DFT results

gas-phase reaction Cu(hfac)(PMe3) → Cu(hfac) + PMe3, hfac: hexafluoroacetylacetonato | a collision-limit estimate on ωB97M(2)//PBE0-D3(BJ) (remark: not checked against measurements) | log10 of an upper bound on the high-pressure rate constant in s⁻¹ (200 °C): -5.2 | log10 of an upper bound on the high-pressure rate constant in s⁻¹ (300 °C): -1.1 | log10 of an upper bound on the high-pressure rate constant in s⁻¹ (400 °C): 1.7
gas-phase reaction In(iBu)Cl2 → InCl2 + iBu | a collision-limit estimate on ωB97M-V//PBE0-D3(BJ) (remark: not checked against measurements) | log10 of an upper bound on the high-pressure rate constant in s⁻¹ (200 °C): -8.7 | log10 of an upper bound on the high-pressure rate constant in s⁻¹ (300 °C): -3.7 | log10 of an upper bound on the high-pressure rate constant in s⁻¹ (400 °C): -0.1